## Pt2CuAl (P4/mmm), Co substituting for Cu, 1 in 8
DFT (PBEsol) results
unit-cell edge length a: 3.930 Å
c: 3.521 Å
⟨d⟩ from the doped site to its 12 NNs: 2.675 Å
atomic volume change ΔΩ/Ω_0: -0.109 %

## tetragonal HfNb4N5 (I4/m), (100) face, 7.0 Å thick layer
hybrid DFT (HSE06) results
remark: doubtful: it includes the strain energy of another functional's geometry
specific surface energy: 1.93 J/m^2